Task: estimate the HSE06 (partly with r2SCAN force constants) + T-matrix and Boltzmann transport result for a Li dopant on a Si site (LiSi) in 3C-SiC (neutral charge state, spin moment 3 μ_B, defect density 1×10²⁰ cm⁻³) (remark: the same calculation in r2SCAN missed its lab check; leaves out scattering by the defect's spin or reorientation; may not be converged in the phonon mesh; the change in the bonds probably reaches beyond the atoms calculated; from a small supercell, whose images affect the defect strongly).
Answer: κ_L (300 K, defect mass perturbation only) 433 W/m-K and lattice thermal conductivity at room temperature with defect scattering from force-constant changes only 217 W/m-K